tantalum nitride (No. 189), Br bound to the Ta vacancy, most stable of the nonequivalent Ta vacancy sites by r²SCAN (remark: not checked against measurements; the small cell strains the interstitial, raising its energy; includes the vacancy's move to another kind of site) → log10 of the vacancy-to-host-atom ratio at which half of the bromine is trapped at 100 °C -67.4, log10 of the vacancy-to-host-atom ratio at which half of the bromine is trapped at 400 °C -37.6, log10 of the vacancy-to-host-atom ratio at which half of the bromine is trapped at 800 °C -23.8